Simulation summary

IrPZr (100) surface (Pnma), 6.5 Å thick film | r²SCAN+SOC | ionization energy 4.5 eV
CaIn₂Pd, thin (001)-oriented layer, approximately 8 Å thick, with Cd on the outermost In sites | r2SCAN | density of states within about 0.2 eV of the Fermi level 0.438 states/eV per atom
hexagonal B₂Hf, Nb_Hf defect, site fraction 1/8 | PBEsol+DMFT | largest lasting moment of a d shell in the paramagnet 0.107 μB | largest instantaneous moment of a d shell 1.675 μB
BaBi₃Ti (101̄0) surface (P6₃/mmc), 19.5 Å thick film | BEEF-vdW | density of states within about 0.2 eV of the Fermi level 0.637 states/eV per atom
Al₃Ca₄Si (Pmm2), As_Si defect, site fraction 1/4 | BEEF-vdW | density of states within about 0.4 eV of the Fermi level 0.578 states/eV per atom
Ba₃BiFe₂O₉ (P3̄m1), neutral Bi_Fe defect, pure-element reservoirs, 30-atom supercell | PBEsol | formation energy 1.3 eV
Zn2TiO4 (P4322) | LDA (remark: doubtful: it includes the strain energy of another functional's geometry) | formation energy -2.5 eV per atom; vs measured: formation enthalpy = -1649.8 kJ/mol (tetragonal, 298 K)
In₃SbTe₂ (101̄0) surface (P3̄m1), 14.9 Å thick film | HISS | theoretical band gap 0.0 eV
HfRb₄Te₄ (I4̄2m) | PBEsol (remark: without LO-TO splitting) | highest zone-center phonon 192 cm⁻¹
Ca3MoO6 (R-3), Ta substituting for Mo (site 2 of 2), 1 in 4 | r²SCAN+rVV10 | theoretical widest gap near the Fermi level 2.911 eV | theoretical gap between filled and empty levels 0.058 eV
MgMnSc₂ (110) surface (P4/mmm), 4.5 Å thick film | HSE06 | density of states within about 0.2 eV of the Fermi level 0.596 states/eV per atom | spin polarisation near the Fermi level 30.80 % | largest spin moment on one atom 3.692 μB
CsRbO2Cl (Cm) | r2SCAN | formation energy -1.3 eV per atom
Cu₅Pd₆V (010) surface (Cmmm), 17.5 Å thick film | PET-OMat-S (machine-learned potential) | surface energy 1.5 J/m²
W2Se3Te (Pm) | SOGGA (remark: doubtful: it includes the strain energy of another functional's geometry) | formation energy -0.4 eV per atom
V3Mo4 (R-3), Fe substituting for Mo (next to 2 Mo and 6 V), 1 in 16 | LDA | density of states within about 0.4 eV of the Fermi level 0.699 states/eV per atom
YAgS2 (C2), (100) surface, 10.0 Å film | HSE06 | theoretical band gap 2.9 eV
TaNbIn (I4mm), (100) surface, 8.7 Å film | r²SCAN+rVV10+SOC (remark: doubtful: it includes the strain energy of another functional's geometry) | surface energy 2.6 J/m²
CuPt₇ (Fm3̄m), Sn_Pt defect (next to 2 Cu and 10 Pt), site fraction 1/28 | r2SCAN | lattice constant a 7.829 Å | mean distance from the doped site to its 12 nearest neighbours 2.779 Å | change in volume per atom 0.892 %
Mo₂S₁₀Ta₂W, neutral W_Ta defect (site 1 of 2) in a sheet, cell size N_atoms = 30 | mBEEF | work function 6.2 eV
LuPbPd (P6̄2m) | r2SCAN | density of states within about 0.4 eV of the Fermi level 0.361 states/eV per atom
CrTa₄W (110) surface (P4/mmm), 6.7 Å thick film | r2SCAN | work function 4.8 eV
GeMnNi₄ (100) surface (C2/m), 7.5 Å thick film | PBEsol | surface energy 2.5 J/m²
Ni₂SbSc (P6₃/mmc) | SG4 | theoretical band gap 0.0 eV
BeHg₆MgS₈ (F4̄3m) | PET-OMAD-S (machine-learned potential) | transverse speed of sound in a polycrystal 1.627 km/s | elastic Debye temperature 191.3 K
orthorhombic Cu₂GeSe₃ (010) surface, 17.5 Å thick film | PBEsol | work function 4.8 eV
NiCu3 (R-3m), (11-20) surface, 3.7 Å film | PBEsol | theoretical band gap 0.0 eV; vs measured: bulk Cu0.75Ni0.25 (alloy, Fm-3m): band gap = 0 eV (metallic, no gap)
beta-Ga₂O₃, Ta_Ga defect (4-fold site), site fraction 1/16 | r²SCAN+D3(BJ)-ATM (remark: doubtful: the moment doesn't fit the electron count, so bands are partly filled on this k-mesh) | net spin moment of the cell 0.895 μB | largest spin moment on one atom 0.377 μB
Hf₃S₈Sn (P2/m), 2D form, 1-layer | r²SCAN+D3(BJ) | theoretical smallest direct gap 1.855 eV
CaGe₂PdPt (I4̄m2) | PBEsol | elastic constant C33 162.9 GPa | elastic constant C44 35.25 GPa | Poisson's ratio (Hill average) 0.395 | longitudinal speed of sound in a polycrystal 3.904 km/s | transverse speed of sound in a polycrystal 1.624 km/s | elastic Debye temperature 206.7 K
ordered HfTe₀.₅Se₀.₅ (Pc) | r2SCAN | density 10.93 g/cm³ | mean distance to the nearest neighbour 2.763 Å | lattice constant a 5.201 Å | lattice constant b 5.194 Å | lattice constant c 6.851 Å | β of the conventional cell 112.3 °
LuO₆ScY₂ (010) surface (P2₁/c), 8.2 Å thick film | HSE06 | theoretical band gap 4.7 eV
NiP₃Si₂ (100) surface (Imm2), 5.2 Å thick film | PBEsol | work function 5.1 eV